compound & case & method & remark & ε(+1/0) − E_VBM, 4H-SiC [eV] & ε(0/-1) − E_VBM, 4H-SiC [eV] \\
\hline
V on Si's site near the interface of SiO2 on the polar faces of 4H-SiC & 1.3 Å into the 4H-SiC from interface 2, the C face, (000-1), of 4H-SiC against SiO2, at a site bonded to 4 C & r2SCAN meta-GGA & one site in one model & 0.86 & 1.97 \\